NO on 1 ML Cl-capped Si(111) (one Cl atop each top Si), not dissociated, surface concentration 0.87E14 cm-2
functional: r2SCAN+rVV10
remark: the gap nearly closes, so it's sensitive to the cell and method; at best metastable, as a reacted form is lower in r2SCAN+rVV10
shortest nonbonded distance from adsorbate N to surface Cl: 3.29 Å
largest change in N-O bond length on adsorption: 0.000 Å

atomic N adsorbed on α-cristobalite SiO2(101) with 4.9 Cl per nm², coverage of 0.61 nm⁻²
functional: r2SCAN+rVV10
remark: at best metastable, as a reacted form is lower in r2SCAN+rVV10
shortest nonbonded distance from adsorbate N to surface Cl: 3.32 Å